Calculated properties

With GGA-PBEsol, we obtain for MgVO3 in Cmcm (-3% uniaxial strain along [001], other dimensions held) a minimum optical phonon frequency ω_min at the Γ point (imaginary modes negative) of 77.48 cm-1.

Calculations on Pb₃Sn₂SeTe₄ in I4mm (+1.2% uniaxial strain along [100]) with PET-OMAD-S (machine-learned potential) yield a minimum optical phonon frequency ω_min at the Γ point (imaginary modes negative) of -28.89 cm-1.

Calculations on BaScAl in P4/nmm with SevenNet-l3i5 (machine-learned potential) (remark: doubtful: it relaxed to a cell whose proportions differ from the given one's by over 8%) yield a minimum optical phonon frequency ω_min at the Γ point (imaginary modes negative) of 46.27 cm-1.

Calculations on CsRbAuF₆ in Cm (+3% biaxial strain in the (010) plane, other dimensions held) with r²SCAN yield a minimum optical phonon frequency ω_min at the Γ point (imaginary modes negative) of 48.31 cm-1.

Calculations on Ba2LaRuO6 in R-3 (+1.5% biaxial strain in the (0001) plane, other dimensions held) with HSE (remark: not the ground state) yield a minimum optical phonon frequency ω_min at the Γ point (imaginary modes negative) of 55.38 cm-1.

With GGA-PBEsol, we obtain for ordered Cd₀.₅Hg₀.₅S in P3m1 a minimum optical phonon frequency ω_min at the Γ point (imaginary modes negative) of 23.41 cm-1.

Calculations on InHgF3 in Pm-3m with GGA-PBEsol yield a minimum optical phonon frequency ω_min at the Γ point (imaginary modes negative) of -109.6 cm-1, a relative permittivity ε_r (electronic contribution, averaged over directions) of 4.204, an isotropically averaged refractive index n(λ → ∞) of 2.050 and a birefringence (n_e − n_o) of 0.000.

Calculations on C2BrNO in P-1 (at 1.5 GPa) with r2SCAN+D3(BJ) yield a minimum optical phonon frequency ω_min at the Γ point (imaginary modes negative) of 47.68 cm-1.

Calculations on SrLaZnNbO₆ in P1 with GGA-PBEsol yield a minimum optical phonon frequency ω_min at the Γ point (imaginary modes negative) of 48.13 cm-1, a relative permittivity ε_r (electronic contribution, averaged over directions) of 5.160 and an isotropically averaged refractive index n(λ → ∞) of 2.272.

With GGA-PBEsol, we obtain for In2Ga3As5 in I-4m2 a minimum optical phonon frequency ω_min at the Γ point (imaginary modes negative) of 42.84 cm-1.

Calculations on LaMnSi₃ in I4mm with HSE yield a minimum optical phonon frequency ω_min at the Γ point (imaginary modes negative) of 138.8 cm-1.

With MACE-MPA-0 (machine-learned potential), we obtain for MgLa₂SiO₆ in C2/m a minimum optical phonon frequency ω_min at the Γ point (imaginary modes negative) of 28.42 cm-1.

Calculations on ordered TaW₀.₅Mo₀.₅ in Fm3̄m with DFT-LDA yield a minimum optical phonon frequency ω_min at the Γ point (imaginary modes negative) of 171.1 cm-1.

With optB88-vdW, we obtain for Ruddlesden-Popper dibarium stannate (+4.5% shear strain between [001] and [100]) a minimum optical phonon frequency ω_min at the Γ point (imaginary modes negative) of 88.85 cm-1.

With GGA-PBEsol, we obtain for Sc₂YAl₂N₅ in R3m (+3% biaxial strain in the (0001) plane, other dimensions held) a minimum optical phonon frequency ω_min at the Γ point (imaginary modes negative) of 104.6 cm-1.

Calculations on LaFBr₂ in P6₃/mmc (-1.5% uniaxial strain along [11-20]) with PBEsol+D3(BJ) (remark: doubtful: it relaxed to a cell whose proportions differ from the given one's by over 8%) yield a minimum optical phonon frequency ω_min at the Γ point (imaginary modes negative) of 33.20 cm-1.

With GGA-PBEsol, we obtain for Tl₂PdCl₃Br in Amm2 (-0.8% uniaxial strain along [001]) a minimum optical phonon frequency ω_min at the Γ point (imaginary modes negative) of 33.55 cm-1, a relative permittivity ε_r (electronic contribution, averaged over directions) of 4.311 and an isotropically averaged refractive index n(λ → ∞) of 2.076.

With optB88-vdW, we obtain for RhSn₂ in I4/mcm a minimum optical phonon frequency ω_min at the Γ point (imaginary modes negative) of 75.39 cm-1.

With PET-OMAD-S (machine-learned potential), we obtain for Ag₂CdSiSe₄ in I4̄2m a minimum optical phonon frequency ω_min at the Γ point (imaginary modes negative) of 33.83 cm-1, a direction-averaged lattice contribution to the thermal conductivity at room temperature of 0.624 W/mK, a 300 K lattice thermal conductivity (LTC) transverse to the c axis of 0.646 W/mK, a lattice thermal conductivity in the c direction at room temperature of 0.581 W/mK and a directionally averaged lattice thermal conductivity at room temperature without isotope scattering of 0.627 W/mK.

With SevenNet-l3i5 (machine-learned potential), we obtain for SnPbMg₂SeTe₃ in Pm a minimum optical phonon frequency ω_min at the Γ point (imaginary modes negative) of 27.63 cm-1.

With r²SCAN, we obtain for cadmium gallium oxide (CdGa₂O₄) in P4̄2m (-1.2% biaxial strain in the (001) plane) a minimum optical phonon frequency ω_min at the Γ point (imaginary modes negative) of 84.37 cm-1, a relative permittivity ε_r (electronic contribution, averaged over directions) of 3.577 and an isotropically averaged refractive index n(λ → ∞) of 1.891.

Calculations on ordered Hg₀.₁₂₅Zn₀.₈₇₅S₀.₇₅Te₀.₂₅ in P3m1 (+2% biaxial strain in the (0001) plane) with r²SCAN yield a minimum optical phonon frequency ω_min at the Γ point (imaginary modes negative) of 21.62 cm-1, a direction-averaged lattice contribution to the thermal conductivity at room temperature of 3.024 W/mK, a 300 K lattice thermal conductivity (LTC) transverse to the c axis of 3.713 W/mK and a directionally averaged lattice thermal conductivity at room temperature without isotope scattering of 3.096 W/mK.

Calculations on CrB-type zirconium monosilicide with PET-OMat-S (machine-learned potential) yield a minimum optical phonon frequency ω_min at the Γ point (imaginary modes negative) of 152.9 cm-1.

Calculations on ordered Cs₀.₅Rb₀.₅AgS in P4mm with GGA-PBEsol yield a minimum optical phonon frequency ω_min at the Γ point (imaginary modes negative) of 48.42 cm-1.